Computed values

At the DFT-r2SCAN level, the CaPdGe2(1 3 1) surface (space group Cmcm, #63) shows a WF of 4.00 eV.